DFT results

According to PET-MAD-S 1.6 (machine-learned potential), Sn3GeC2 (space group Imm2) (remark: without LO-TO splitting) has a highest-frequency Γ mode without LO–TO splitting of 653 cm⁻¹.
At the PET-MAD-S 1.6 (machine-learned potential) level, Bi2Ag3AsSe6 (space group P-3m1) (remark: without LO-TO splitting) shows a highest-frequency Γ mode without LO–TO splitting of 188 cm⁻¹.
At the Stillinger-Weber (force field) level, Cd4SSe2Te (space group P3m1) (remark: without LO-TO splitting) shows a highest-frequency Γ mode without LO–TO splitting of 352 cm⁻¹.
At the MACE-MPA-0 (machine-learned potential) level, B2 IrAl (space group Pm-3m) (-3% uniaxial strain along [111], other dimensions held) (remark: without LO-TO splitting) shows a highest-frequency Γ mode without LO–TO splitting of 324 cm⁻¹.
According to DFT-PBE, ZnMgO2 (space group P4/mmm) (biaxially strained by -1.5% in the (100) plane) (remark: without LO-TO splitting) has a highest-frequency Γ mode without LO–TO splitting of 512 cm⁻¹.
At the PET-OMat-S (machine-learned potential) level, TiZr2HfO8 (space group C222) (remark: without LO-TO splitting) shows a highest-frequency Γ mode without LO–TO splitting of 791 cm⁻¹.
According to PET-MAD-S 1.6 (machine-learned potential), RhPtAl2 (space group P4/mmm) (-2.25% biaxial strain in the (001) plane, other dimensions held) (remark: without LO-TO splitting) has a highest-frequency Γ mode without LO–TO splitting of 420 cm⁻¹.
At the DFT-PBEsol level, Zr2CN (space group P4/mmm) (remark: without LO-TO splitting) shows a highest-frequency Γ mode without LO–TO splitting of 522 cm⁻¹.